Simulation summary

[r2SCAN+rVV10] trigonal Ba2CaTe3 (space group P-3m1, No. 164): atomic volume = 39.2 Å³/atom
[r2SCAN+rVV10] monoclinic AlCuP8Zn2 (space group P21/c, No. 14): atomic volume = 19.1 Å³/atom
[DFT-r2SCAN] cubic Co8Mn3Si5 (space group Pm-3m, No. 221): atomic volume = 10.8 Å³/atom
[r2SCAN+rVV10] tetradymite-type Sb2SeTe2 (space group R-3m, No. 166): ΔH_f = -0.20 eV atom⁻¹